Simulation summary

Compound  Space group  Case  Functional  Remark  Result
Al7PAs6  R3m  +2% biaxial strain in the (0001) plane  r²SCAN  -  hole mass (harmonic mean over directions) 0.288 m_e; energy relative to the unstrained cell 9.220 meV/atom; mean in-plane stress, positive in tension 3.258 GPa
C₆H₈N₂O₂  P2₁/c  +1.2% biaxial strain in the (001) plane  optB88-vdW  -  hole mass (harmonic mean over directions) 3.101 m_e
As₃N₅  C2/c  -  r²SCAN  -  hole mass (harmonic mean over directions) 1.027 m_e
BaSr₂CaS₄  Cmmm  -3% biaxial strain in the (001) plane  r²SCAN  -  hole mass (harmonic mean over directions) 0.563 m_e; energy relative to the unstrained cell 17.61 meV/atom; mean in-plane stress, positive in tension -3.464 GPa
CF₄ phase II  -  at 2 GPa  LDA  doubtful  hole mass (harmonic mean over directions) 6.715 m_e
R-Nb₂O₅  -  -1% biaxial strain in the (010) plane  PBEsol  -  hole mass (harmonic mean over directions) 1.915 m_e; energy relative to the unstrained cell 2.877 meV/atom; mean in-plane stress, positive in tension -3.077 GPa
BeZnTe₂  Pm  Pm order with 58% unlike pairs  AM05  -  hole mass (harmonic mean over directions) 0.349 m_e
MgCd5ZnTe7  R3m  +1% uniaxial strain along [11-20]  PBEsol  -  hole mass (harmonic mean over directions) 0.196 m_e; energy relative to the unstrained cell 0.368 meV/atom; uniaxial stress, positive in tension 0.400 GPa
C20H8N2S4  P21  at 6 GPa  rev-vdW-DF2  -  hole mass (harmonic mean over directions) 1.254 m_e
MoW₃Te₈  Imm2  -1% biaxial strain in the (010) plane  LAK  doubtful  hole mass (harmonic mean over directions) 0.505 m_e
C₈H₇BrO₂  P1̄  at 2 GPa  r2SCAN+D4  doubtful  hole mass (harmonic mean over directions) 2.400 m_e
C₁₈H₄I₄N₄S₄  P1̄  at 4 GPa  MS1  -  hole mass (harmonic mean over directions) 1.491 m_e
GeS2  P42/nmc  at 4 GPa  r2SCAN+D3(BJ)  -  hole mass (harmonic mean over directions) 1.164 m_e
K₇NaO₄  Imm2  -  PBEsol  doubtful  hole mass (harmonic mean over directions) 4.501 m_e
Na₂Nb₂Se₃S  P3m1  -  r²SCAN  -  hole mass (harmonic mean over directions) 0.686 m_e; shear modulus (Hill average) 47.41 GPa; Young's modulus (Hill average) 116.8 GPa; elastic constant C11 149.4 GPa; elastic constant C12 45.18 GPa
KAg₂AsCl₆  R3̄  -  WC  doubtful  hole mass (harmonic mean over directions) 2.717 m_e
C4H4O2  P21  at 1 GPa  SOGGA11  doubtful  hole mass (harmonic mean over directions) 3.356 m_e
InGa6As7  R3  -  r²SCAN  -  hole mass (harmonic mean over directions) 0.106 m_e
Cs₂GeClBr₃  Immm  -3% biaxial strain in the (001) plane, other dimensions held  vdW-DF-C09  -  hole mass (harmonic mean over directions) 0.148 m_e
Cu₂Al₂SeTe₃  C2  -  r²SCAN  -  hole mass (harmonic mean over directions) 0.326 m_e
MoPF₆  R3̄  -  MGGAC  -  hole mass (harmonic mean over directions) 2.876 m_e; largest spin moment on one atom 2.612 μB
C₅H₄Br₂OS₂  C2/c  at 4 GPa  rVV10  -  hole mass (harmonic mean over directions) 0.709 m_e
SrCu₂GeSe₄  P3₂21  -  MS2  -  hole mass (harmonic mean over directions) 0.355 m_e
GaB4As3PSb  P1  -  LDA  -  hole mass (harmonic mean over directions) 0.232 m_e